Calculated properties

Within PBEsol ΔSCF on r2SCAN+rVV10 geometries, a surface W atom (bonded to 10 W, and to O of the adsorbate; level with the adsorbate-free surface's top heavy atom; one of 3 alike) beside adsorbed atomic O on clean W(110) (at a coverage of 0.88/nm²) (remark: its lab check passed, but had no case like this) is found to have a BE(W 4f7/2) relative to the Fermi edge with single-line experimental calibration of 31.49 eV and a binding energy offset of the tungsten 4f7/2 photoemission peak from the substrate's own peak of 0.10 eV.